compound; space group; theory; remark; energy of mixing from CaNiH3 and MgNiH3 in the R-3m structure [meV/atom]
Ca2H9MgNi3; P-3m1; PBE; doubtful: it includes the strain energy of another functional's geometry; 1.472